Crystal, Symmetry, Case, Method, Remark, Surface energy γ [J m⁻²]
GeSn2N4, P2_1/m, "(010) surface, t_film = 5.0 Å", r²SCAN+D3(BJ), doubtful: it includes the strain energy of another functional's geometry, 2.03
alpha′-InAg3, -, "(111) surface, t_film = 4.8 Å", PET-OMat-S (machine-learned potential), -, 0.57